Calculations on the lithium-silicon pair ($\mathrm{Li_{Al}}$–$\mathrm{Si_{Al}}$) in aluminium nitride (AlN) (charge 0, spin 1/2, about C1 symmetry, nucleus: Al with 4 N at 1.87 to 1.91 Å, 1.89 Å from the atom with the most spin, the lower in isotropic coupling's size of 2 such) with HSE06 hybrid DFT (remark: the isotropic part lacks core polarization) yield an aluminum-27 A-tensor principal value closest to zero of -24.7 MHz, an intermediate-magnitude principal value of the ²⁷Al hyperfine tensor of -27.1 MHz and an aluminum-27 A-tensor principal value with the largest magnitude of -28.0 MHz.
With HSE06 hybrid DFT, we obtain for an oxygen divacancy ($\mathrm{V_{O}}$–$\mathrm{V_{O}}$) in theta-aluminum(III) oxide in C2/m, no. 12 (charge -1, spin 1/2, on the O site with 3 Al at a mean 1.83 Å and the O site with 3 Al at a mean 1.79 Å, about C1 symmetry, nucleus: Al with 3 O at 1.81 to 1.91 Å, 2.93 Å from the atom with the most spin) (remark: the isotropic part lacks core polarization) an aluminum-27 A-tensor principal value closest to zero of 8.08 MHz, an intermediate-magnitude principal value of the ²⁷Al hyperfine tensor of 10.4 MHz and an aluminum-27 A-tensor principal value with the largest magnitude of 57.4 MHz.